DFT results

With PBEsol, harmonic, we obtain for RaZn7Sc16O32 (P-43m) a softest optical mode frequency at q = 0 in GGA-PBEsol (negative if unstable) of 70 1/cm, a PBEsol wavenumber of the highest mode at q = 0 with no LO-TO correction of 639 1/cm, a min ω_ph(q) over cell-doubling q (PBEsol, < 0 if imaginary) of 57 1/cm, a PBEsol minimum phonon frequency ω_min (negative if imaginary, otherwise set to 0) of 0 1/cm, a PBEsol highest phonon frequency ω_max of 661 1/cm and a ⟨ω_ph⟩ from PBEsol of 341 1/cm.

With PBEsol, harmonic, we obtain for PmN (Fm-3m) a softest optical mode frequency at q = 0 in GGA-PBEsol (negative if unstable) of -74 1/cm, a PBEsol wavenumber of the highest mode at q = 0 with no LO-TO correction of -74 1/cm, a min ω_ph(q) over cell-doubling q (PBEsol, < 0 if imaginary) of 101 1/cm, a PBEsol minimum phonon frequency ω_min (negative if imaginary, otherwise set to 0) of -74 1/cm and a PBEsol highest phonon frequency ω_max of 529 1/cm.